Computed values

r2SCAN with HSE06 band edges predicts that a missing Se atom in Zn5SeS4 (space group I-4m2, tetragonal) has an emission FWHM at 300 K for hole capture in charge state +1 of 0.58 eV.
r2SCAN gives a random alloy of Ta1.5Nb0.5Se3 (space group P21/m) a mixing energy of -8.9 meV per atom, a ΔH_mix/[x(1 − x)] of -0.119 eV per shared site, a D_calc of 8.97 g cm⁻³ and a volume in excess of the Vegard's law prediction of 0.6 %.
r2SCAN+rVV10 gives Sn2P2S6 (space group R-3, rhombohedral) a calculated 1L band gap of 1.88 eV, a calculated lowest single-layer direct bandgap of 2.14 eV and a calculated single-layer band gap including spin-orbit interaction of 1.86 eV.
PBE0 gives Li on Be's site next to a vacancy of O in wurtzite BeO (space group P63mc) a (+/0) defect level above the top of the valence band of 4.97 eV and a (0/-) defect level above the top of the valence band of 5.35 eV.
r2SCAN with HSE06 band edges gives V on Mg's site in BaMg(CO3)2 (space group R-3c) a number of singly occupied orbitals in the +3 charge state of 0.00, a number of singly occupied orbitals in the +2 charge state of 1, a number of singly occupied orbitals in the +1 charge state of 2, a number of singly occupied orbitals in the 0 charge state of 3 and a number of singly occupied orbitals in the -1 charge state of 4.
HSE06 gives the (010) surface of MgCd2Te3 (space group Cc) (ending in Cd2Te2 over MgCdTe2, from the bulk band edges) an E_vac − E_CBM of 3.87 eV.
r2SCAN+rVV10 predicts that the (110) surface of C14H16CuN6S2 (space group Cmc21) (ending in H over H (out of H2S), C, 2 H, N, HS (out of H2S) and 2 C) has a mean in-plane tensile surface stress of -0.1 N/m.
r2SCAN predicts that ZnNbO3F (100) (space group C2/m, monoclinic) (terminated by O over Zn, from the bulk band edges) has an ionization energy of 7.44 eV.
CCSD(T) embedded in RPA+ predicts that Ar_i migration in 3C-SiC (neutral) (remark: r2SCAN's value in the smaller cell, where this and the later corrections are taken, differs from the larger cell's by 0.23 eV; The region's orbitals weren't clearly set apart from the rest in both structures, so the two regions may not be alike; this method missed its lab check) has a barrier to long-range migration in 3D of 1.67 eV.
r2SCAN on a learned potential's paths predicts that Ni migration by the interstitial mechanism in LaMg2Ni9 (space group R-3m) (path: the easiest) has a barrier height for migration of 0.79 eV.
r2SCAN gives a (001)-oriented surface of kyanite (Al2SiO5) (terminated by 2 O over Al and O) an E_surf of 1.22 J m⁻².
DD-RSH-CAM predicts that S-site N in wurtz-stannite Cu2CdSnS4 (site 4b at 0.26 0.15 0.36) has a (0/-) defect level above the top of the valence band of 1.22 eV and a (0/-) defect level below the bottom of the conduction band of 0.35 eV.
r2SCAN+U predicts that paramontroseite VO2 has a nearest-neighbour bond length d(V–O) of 1.86 Å.
HSE06 predicts that BiGaAl2O6 (100) (space group C2/c, monoclinic) (terminated by AlO2 over O, from the bulk band edges) has an E_vac − E_CBM of 3.46 eV.
r2SCAN+rVV10 gives the (100) surface of K2ReOCl5 (space group Pnma) (ending in half a plane of O2Cl2 over Re, 2 Cl, 2 K, Cl, 2 Cl, Cl, 2 K, 2 Cl, Re and O2Cl2) a displacement of surface chlorine atoms away from the middle of the slab of -0.08 Å and a displacement of surface oxygen atoms away from the middle of the slab of 0.01 Å.
r2SCAN+U gives a (001)-oriented surface of CoFeO(PO4) (space group Pnma, orthorhombic) (terminated by 2 O over Fe) a mean in-plane tensile surface stress of 2.5 N/m.
r2SCAN with HSE06 band edges gives Sr3WN4 (space group Pmn21, orthorhombic) a p-type doping limit above the VBM of 0.38 eV and a depth of the n-type pinning level below EC of -0.40 eV.
r2SCAN+rVV10 with HSE06 band edges gives a missing Ti atom in Pb2Ti3O8 (space group C2/m, monoclinic) (site 4h at 0 0.26 0.5) (remark: further charges may be stable) a (2+/2-) defect level above the top of the valence band of 0.23 eV, a (2+/2-) defect level below the bottom of the conduction band of 2.59 eV, a (2-/4-) defect level above the top of the valence band of 0.48 eV and a (2-/4-) defect level below the bottom of the conduction band of 2.33 eV.
r2SCAN gives Sr2ZnF6 (010) (space group Cmce, orthorhombic) (terminated by F over Zn and, on the other side, terminated by F over Sr) a depth of empty surface states below the conduction band minimum of 1.19 eV and a tensile surface stress averaged over both faces and all in-plane directions of 1.6 N/m.
HSE06 predicts that a missing Ca atom in BaCa2MgSi2O8 (space group P-3, trigonal) has a (2+/0) defect level above the top of the valence band of 0.27 eV, a (2+/0) defect level below the bottom of the conduction band of 6.67 eV, a (0/-) defect level above the top of the valence band of 1.22 eV, a (0/-) defect level below the bottom of the conduction band of 5.72 eV, a (-/2-) defect level above the top of the valence band of 1.35 eV and a (-/2-) defect level below the bottom of the conduction band of 5.58 eV.
r2SCAN predicts that BaSr3Ti4O12 (101) (space group P4/mmm, tetragonal) (terminated by a half-occupied layer of SrO over TiO2, SrO, TiO2 and BaO, from the bulk band edges) has an E_vac − E_CBM of 2.82 eV.
r2SCAN predicts that Ta on Zr's site next to interstitial O in monoclinic ZrO2 (space group P21/c) (remark: Ta_Zr–O_i(-2) is lower with its parts further apart) has a pair binding energy (positive if bound) for Ta_Zr[0] + O_i[2-] ⇌ (Ta_Zr-O_i)[2-] of 0.18 eV.
HSE06 predicts that Sc on Hf's site in HfO2 (space group Pca21) has a (+/-) defect level above the top of the valence band of 0.96 eV and a (+/-) defect level below the bottom of the conduction band of 5.12 eV.
HSE06 gives a complex of B-site Be and B-site Be in c-BN a (-/2-) defect level above the top of the valence band of 1.36 eV and a (-/2-) defect level below the bottom of the conduction band of 4.44 eV.
r2SCAN with HSE06 band edges predicts that Ba-site K in BaBi2B4O10 (space group P21/c, monoclinic) (remark: further charges may be stable) has a PL band width W(300 K) for electron capture by the 0 state of 0.77 eV.
HSE06 gives Ca-site Dy in CaAgSbTe3 (space group P21/m, monoclinic) (remark: 4f levels left out) a (+/-) defect level above the top of the valence band of 0.95 eV and a (+/-) defect level below the bottom of the conduction band of 0.27 eV.
HSE06 predicts that Sr2Mn2SnO8 (110) (space group C2/m, monoclinic) (terminated by O over O and Sr, from the bulk band edges) has an E_vac − E_CBM of 2.83 eV.
r2SCAN+rVV10 with HSE06 band edges gives Cs-site Ba in CsErCdTe3 (space group Cmcm, orthorhombic) an emission FWHM at 300 K for hole capture in charge state -1 of 0.44 eV.
HSE06 gives a complex of Hf-site Y and H in an interstitial position in HfZrO4 (space group Pc, monoclinic) (an ordered alloy) a (+/0) defect level above the top of the valence band of 0.43 eV, a (+/0) defect level below the bottom of the conduction band of 5.15 eV, a (0/2-) defect level above the top of the valence band of 4.02 eV and a (0/2-) defect level below the bottom of the conduction band of 1.57 eV.
r2SCAN gives the (130) surface of Ta3GeN (space group Cmcm) (ending in Ge over Ta) a workfunction of 3.97 eV.
HSE06 gives Cr2XeF10 (space group P-1, triclinic) a calculated 1L band gap of 2.67 eV.
r2SCAN gives Y6MnGe2S14 (10-10) (space group P3, trigonal) (terminated by S over S and Y, from the bulk band edges) an ionization energy of 5.56 eV.